Compound, Symmetry, System, Theory, Remark, Result
nitrogen as an impurity at the asymmetrical 52.2° (3 -4 0)//(2 -11 10) boundary (Σ = 75) in b.c.c. molybdenum, -, "lowest arrangement found, 1.34 solute atoms per nm²", RPBE, not checked against measurements, "average segregation energy per solute atom, referenced to the solute's most stable site in bulk Mo (negative = bound) -1.97 eV"
H-capped Si(111) (one H per first-layer Si) functionalized with 5.2 F per nm² by displacement of H, -, "recoil ejection of SiF from the surface, 7.459 eV of recoil energy imparted along the outward normal to the entire SiF moiety, attached via 3 Si–Si bonds with its Si lying 1.62 Å beneath the topmost atom, 1.15 nm² simulation cell, 0 K, single run", r²SCAN molecular dynamics, -, SiF kinetic energy perpendicular to the surface at 10.3 fs 6.38 eV; SiF kinetic energy perpendicular to the surface at 20.8 fs 4.25 eV; SiF kinetic energy perpendicular to the surface at 34.3 fs 2.24 eV; SiF kinetic energy perpendicular to the surface at 52.3 fs 1.44 eV; SiF kinetic energy perpendicular to the surface at 76.3 fs 0.88 eV; SiF kinetic energy perpendicular to the surface at 106.3 fs 0.49 eV
Ca-substituted perovskite SrTiO3 (4 Ca on Sr sites per 8 formula units), -, "one special quasirandom structure, (110) film biaxially strained by -2%, Pm phase, pseudocubic a ≤ b", r²SCAN+rVV10, not checked against measurements; for one orientation of the dopants, lattice constant a 3.838 Å; unit cell parameter b 3.875 Å; unit cell parameter c 3.790 Å; formula unit volume Vfu 56.34 Å^3
Mo-doped (10-11)[1-210] symmetric tilt grain boundary in hcp Ru, -, "substitutional at Ru site, 2.53 solute atoms/nm²", PBEsol + Landauer transport, the same calculation in r2SCAN missed its lab check on pure metals' clean boundaries; may not be converged, "solute contribution to the specific grain boundary resistance 0.055 fΩ m²; ASR (area-specific resistance) 0.339 fΩ m²; ⟨R⟩, average electron reflection probability 35.4 %; area-normalized Landauer conductance 1.044 ×10¹⁵ S/m²"
reactant complex of the gas-phase reaction Al(CH3CH(CH3)O)(CH3)2 + Si(OH)(OSiH3)3 → Al(CH3)2(OH) + Si(OSiH3)3(OCH(CH3)2), -, singlet; second reactant: a molecular model of a lone silanol; surface modeled: silica, PBE0-D3(BJ)//ωB97X-D3(BJ), not checked against measurements, ΔH(298 K) relative to separated reactants -93.5 kJ/mol
"InGaZnO4 (amorphous, quench rate = 270 K/ps)", -, "Ga atom (bonded to 4 O; 3.97 Å from the defect) (the higher in coupling of 2 such) at interstitial H (charge -1; as H on metal; nearest metals Zn at 1.6 Å, In at 1.8 Å, Ga at 2.5 Å, Zn at 3.0 Å and In at 3.2 Å)", r2SCAN, such values missed their lab check; a learned potential made the glass; usually not the lowest form at this charge, ⁷¹Ga NMR quadrupolar coupling parameter C_Q 17.9 MHz; asymmetry parameter η of the electric field gradient tensor 0.71
amorphous SiO2 with 4.1 OH/nm², -, "reaction O-H* + HfCp(NMe2)3 → O-Hf(C5H5)(NMe2)2* + HNMe2 (HfCp(NMe2)3 = (cyclopentadienyl)tris(dimethylamido)hafnium) at a full inhibitor layer of butanoic acid (bound by nPrCOOH + OH* → C4H7O2* + H2O; 3.4 per nm²), 10 Pa gas pressure, 1.45 nm² cell", transition-state theory on rev-vdW-DF2//r²SCAN+rVV10, "not checked against measurements; from a constrained structure, not a true saddle; one patch of a glass that a learned potential made; the separated products may be too high; the slab has a lower form; with estimated vibrations", "log10 of the site-normalized net reaction rate in s⁻¹ at 150 °C, with competing channels neglected -13.5; log10 of the site-normalized net reaction rate in s⁻¹ at 250 °C, with competing channels neglected -11.9; log10 of the site-normalized net reaction rate in s⁻¹ at 350 °C, with competing channels neglected -10.8"
amorphous HfO2 with 6.7 OH per nm², -, "reaction [C4H9O3P]H* + Hf(OtBu)4 → [C4H9O3P]Hf(OtBu)3* + tBuOH (Hf(OtBu)4 = tetrakis(tert-butoxo)hafnium) at a full inhibitor layer of butylphosphonic acid (bound by BuPO3H2 + OH* → PC4H10O3* + H2O; 3.3 per nm²), less one molecule per cell,, 1.19 nm² cell, gas at 10 Pa", transition-state theory on optB88-vdW//r²SCAN+rVV10, not checked against measurements; crowded by its periodic images; one patch of a glass that a learned potential made; with estimated vibrations, "Arrhenius activation energy at 250 °C, relative to the adsorbed state 0.81 eV; log10(k/s⁻¹) from the adsorbed state at 250 °C 2.9"
amorphous Si3N4 with 4.3 NH2 and 4.3 NH per nm², -, "tetrakis(dimethylamido)hafnium adsorbed on a full inhibitor layer of 1,2,4-triazole (bound by triazole + NH2* → C2H2N3* + NH3; 3.4 per nm²), 1.16 nm² cell, gas at 10 Pa", transition-state theory on r²SCAN+rVV10, not checked against measurements; one patch of a glass that a learned potential made; the slab has a lower form; with estimated vibrations, "log10 of the equilibrium site occupancy (fraction of sites) by the intact molecule at 250 °C, neglecting reactions -8.8"
bixbyite indium oxide, -, "vacancy-assisted diffusion of substitutional gallium on indium sites, path: the lowest for long-range travel, charge -3", PBEsol, a rival form or path lies close; not checked against measurements, "lowest principal component of the activation elastic dipole tensor, transition state minus the orientation average of the ground state (positive if the crystal expands) -8.2 eV; intermediate principal component of the activation elastic dipole, saddle point minus orientation-averaged ground state (positive if it expands the crystal) 0.7 eV; largest eigenvalue of ΔPij = Pij(saddle) − ⟨Pij(ground state)⟩ averaged over orientations (positive for lattice expansion) 6.9 eV"
beta-Ga2O3, C2/m, "vacancy on O's site, threefold (two octahedral Ga neighbors) O site, charge +2", r2SCAN, a lower structure may have been missed; this charge state may not be the stable one, distance from the vacancy site to its 2 nearest Ga neighbors 2.22 Å; shortest vacancy–O distance 2.52 Å; distance from the vacancy to the 3rd nearest Ga atom 2.91 Å
"SiCl2N(C(CH3)(NCH(CH3)2))(CH(CH3)2) surface species on (110)-oriented, Co/Si-terminated CoSi2", -, -, rev-vdW-DF2, -, smallest bond length between N of the adsorbate and Si of the surface 1.92 Å; smallest bond length between N of the adsorbate and Co of the surface 2.13 Å; smallest bond length between Si of the adsorbate and Co of the surface 2.18 Å; longest C-C bond length in the adsorbate 1.53 Å; longest intra-adsorbate C-N bond length 1.53 Å; d_N–Si of the adsorbed species 1.90 Å
gas-phase reaction Rh(CH2CHCH2)3 → Rh(CH2CHCH2) + CH2CHCH2CH2CHCH2, -, -, transition-state theory on ωB97M-V//PBE0-D3(BJ) with Lindemann falloff, "this method missed its lab check on main-group rates; the saddle lies below the separated products; unsure, as CCSD(T) disagrees", log10 of the pressure-dependent rate constant in s⁻¹ at 300 °C and 100 Pa of N2 1.5
gaseous GaMe(iBu), -, name: isobutyl(methyl)gallium, PBE0-D3(BJ)//ωB97X-D3(BJ), not checked against measurements, vertical ionization energy 6.71 eV; first adiabatic ionization energy 5.64 eV; vertical electron affinity 0.49 eV; adiabatic electron affinity (AEA) 0.96 eV; VDE (anion) 1.27 eV
amorphous Al2O3 with 7.2 OH/nm², -, "reaction O-H* + AlMe3 → O-AlMe2* + CH4 (AlMe3 = trimethylaluminium), lateral cell area: 1.11 nm²", HSE06-D3(BJ)//r²SCAN+rVV10, r2SCAN+rVV10 missed its lab check on barriers; a lower path may exist; one patch of a glass that a learned potential made; the slab has a lower form, TS energy relative to separated reactants -1.45 eV
wurtzite zinc oxide, #186, "tin-hydrogen pair (Sn(Zn)–H(i)), charge +1, Cs symmetry, local vibrational mode: the highest of 4, mainly a stretch of O-H", r2SCAN, -, v = 0 → 1 transition wavenumber in this mode's one-dimensional anharmonic potential 3357 cm-1; anharmonic first-overtone frequency 6512 cm-1; anharmonic fundamental frequency with H replaced by D 2478 cm-1; anharmonic H/D frequency ratio 1.355; relative anharmonic correction to the harmonic frequency -5.4 %
the reaction CHNH2* → NH2* + CH* on Ni(111), -, -, r²SCAN+rVV10//rev-vdW-DF2, the same calculation in rev-vdW-DF2 missed its lab check, activation energy (Ea) relative to the adsorbed reactant state 0.88 eV
clean W(110) surface, -, "reaction Mo(NtBu)2(NMe2)2 → Mo(NtBu)2(NMe2)* + NMe2* (Mo(NtBu)2(NMe2)2 = bis(tert-butylimido)bis(dimethylamido)molybdenum) at a full inhibitor layer of trimethoxy(propyl)silane (bound by Si(nPr)(OMe)3 → SiC5H13O2* + CH2O* + ½ H2; 2.0 per nm²), less one molecule per cell,, 10 Pa gas pressure, 1.48 nm² cell", transition-state theory on r²SCAN+rVV10, not checked against measurements; a higher saddle may lie on the way; an unconfirmed saddle; the reference layer relaxed to a lower form; with estimated vibrations, "Arrhenius activation energy at 250 °C, relative to the adsorbed state 0.51 eV; log10 of the prefactor of the reaction from the adsorbed state in s⁻¹ at 250 °C 13.1; log10(k/s⁻¹) from the adsorbed state at 250 °C 8.2; log10 of the reverse rate constant in s⁻¹ at 250 °C 8.2; log10 of the gross forward rate per site in s⁻¹ at 250 °C, not corrected for the reverse reaction 4.1"
gas-phase reaction SbMe2Cl → SbMe2 + Cl, -, -, a collision-limit estimate on r²SCAN-D4//PBE0-D3(BJ), not checked against measurements, log₁₀ of the upper-bound high-pressure-limit rate coefficient in s⁻¹ at 200 °C -21.8; log₁₀ of the upper-bound high-pressure-limit rate coefficient in s⁻¹ at 300 °C -15.1; log₁₀ of the upper-bound high-pressure-limit rate coefficient in s⁻¹ at 400 °C -10.5
HF-mediated Si–O bond scission in the SiO2 model cluster SiF3-OSi(OH)2F in water, -, "explicit solvation by 3 further H2O, 1 mol dm⁻³ etchant, by an associative mechanism", ωB97M-V/SMD//B3LYP-D4, this method missed its lab check, "ΔGRC relative to isolated reactants (T = 25 °C) 17.2 kJ/mol; Gibbs energy of activation for TS1 measured from the separated reactants (Si-F formation and H transfer, 25 °C) 21.4 kJ/mol; G_rel of the 1st intermediate (adduct, T = 25 °C, referenced to separated reactants) -7.4 kJ/mol; Gibbs free energy of TS2 (Si–O bond formation with H transfer) relative to the separated reactants at 25 °C 8.9 kJ/mol; ΔG(separated reactants → adduct Int2) at 25 °C 0.3 kJ/mol; Gibbs energy ΔG at 25 °C of the third intermediate (an adduct) referenced to infinitely separated reactants -6.2 kJ/mol"
gas-phase ion-pair formation e⁻ + CoCl2(tmeda) → CoCl(tmeda)⁺ + Cl⁻ + e⁻, -, tmeda: tetramethylethylenediamine, PBE0-D3(BJ)//ωB97X-D3(BJ), not checked against measurements, thermodynamic threshold (T = 0 K) 6.19 eV
cubic gallium phosphide, -, "gallium-site zirconium (ZrGa), [defect] = 1×10²⁰ cm⁻³, q = +1, ignoring scattering from mobile carriers", PBEsol (partly with r²SCAN force constants) + T-matrix and Boltzmann transport, "the same calculation in r2SCAN missed its lab check on dopants that give free carriers; the defect's scattering is probably a little low; from a small supercell, whose images affect the defect strongly", average phonon-defect scattering rate at 0.5 THz 0.056 ns⁻¹; average phonon-defect scattering rate at 1 THz 1.1 ns⁻¹; average phonon-defect scattering rate at 1.5 THz 9.5 ns⁻¹; average phonon-defect scattering rate at 2 THz 100 ns⁻¹; average phonon-defect scattering rate at 3 THz 66 ns⁻¹
interstitial H near the interface of HfO2/SiO2 on Si(110), -, "1.7 Å into the amorphous HfO2 from interface 3, the second interface of SiO2 with HfO2, bonded to 1 O at charge +1, bonded to 2 Hf at charge -1", HISS, one site in one model; one charge is only metastable; the same calculation in HSE06 missed its lab check, Fermi energy relative to the Si VBM at which charge states +1 and 0 are equally stable 3.83 eV; Fermi energy relative to the Si VBM at which charge states +1 and -1 are equally stable 1.70 eV; Fermi energy relative to the Si VBM at which charge states 0 and -1 are equally stable -0.44 eV
hexagonal lanthanum oxide, #164, "lanthanum-site aluminum (AlLa), μ_tot(q = +1) = 1 μB, μ_tot(q = 0) = 0 μB", HSE06, "the host also self-traps holes; from an extrapolated curve; such barriers missed their lab check, and real ones can be far lower", "ΔEb for hole capture, q = 0 (classical, from potential energy curves along the configuration coordinate) 0.03 eV; Marcus barrier for hole capture in charge state 0 0.03 eV"
gaseous MoCp(CO)3, -, name: tricarbonyl(cyclopentadienyl)molybdenum, ωB97M-V without VV10//ωB97X-D3(BJ), not checked against measurements, mean electronic polarisability at zero frequency 20.6 Å^3
amorphous oxide with a metal composition of In:Ga:Zn = 3:2:1, -, "Zn atom (bonded to 4 O and 1 H; to 5 O without the defect; 2.03 Å from the defect) at an O vacancy holding two H (charge 0; as two H on metals; the missing O was bonded to 2 In and 1 Zn; nearest metals In at 2.0 Å, Zn at 2.3 Å, In at 2.4 Å, Ga at 2.8 Å and Ga at 3.4 Å)", LAK on r²SCAN geometries, such values missed their lab check; a learned potential made the glass, C_Q (e²qQ/h) of ⁶⁷Zn 24.0 MHz
"fluorinated monoclinic ZrO2(-111), with 18.0 F per nm²", -, "reaction Zr* + 4 F* + 2 Si(CH3)3(OCH3)(g) → Zr vacancy + ZrF2(OCH3)2(g) + 2 SiF(CH3)3(g) at a top Zr atom (originally bonded to already come out onto the surface, 6.4 Å from its site, and has 6 F), in a rebuilt form of the surface, 1.33 nm² cell", rev-vdW-DF2//r²SCAN+rVV10, "r2SCAN+rVV10 missed its lab check on which materials etch; the surface has many rebuilt forms, and lower ones may exist; the surface is metastable, as it has a lower form", energy change of the overall reaction per etched atom 1.77 eV
N on O's site in amorphous In-Ga-Zn oxide (In:Ga:Zn = 3:1:1), -, "at an O site originally bonded to Zn at 2.07 Å, In at 2.12 Å, In at 2.16 Å, In at 2.22 Å", HSE06, "a learned potential made the glass; not checked against measurements, and a related check on crystals missed; one site in one model", (+1/-1) level relative to the valence band maximum 1.50 eV
pristine (010) facet of Pnma NiSi (smallest lattice constant b), -, "surface Ni atom (bonded to 3 Si, and to N of the adsorbate; level with the adsorbate-free surface's top heavy atom) beside reacted NO (split into N (on Ni and Si) and O (on Si)), areal coverage of 0.89 per square nanometer", r²SCAN ΔSCF on r²SCAN+rVV10 geometries, "its lab check passed, but had no case like this; the thin slab distorts; the surface is metastable, as it has a lower form; other products may be lower", ΔEB(Ni 2p3/2) relative to the substrate line -1.13 eV; initial-state Ni 2p3/2 chemical shift referenced to the substrate signal -0.97 eV; relaxation contribution to the Ni 2p3/2 chemical shift with respect to the substrate peak -0.16 eV
clean anatase TiO2(101) surface, -, "ordered monolayer of the amine C6H7N (R-NH2 → RNH2*, R = phenyl), 3.45 × 10¹⁴ molecules/cm², 2 per cell", rev-vdW-DF2, -, ⟨N_bonds⟩ (molecule–surface) 1 per molecule; average N–Ti bond length (molecule–surface) 2.38 Å
the gas-phase dissociative electron attachment e⁻ + WF4Cl → WF4⁻ + Cl, -, -, PBE0-D3(BJ)//ωB97X-D3(BJ), not checked against measurements, thermodynamic threshold (T = 0 K) 1.40 eV
dissociative attachment process e + SiH2Br → Br + SiH2⁻ in the gas phase, -, -, ωB97M-V//ωB97X-D3(BJ), not checked against measurements, thermodynamic threshold (T = 0 K) 1.86 eV